Computed values

| crystal | symmetry | method | per cent change in a-axis length for a unit-cell volume change of 1 per cent | percentage lattice strain Δc/c at 1% volume dilatation |
|---|---|---|---|---|
| Bi2S2Te | R3m | r2SCAN+rVV10 | 0.15 | 0.69 |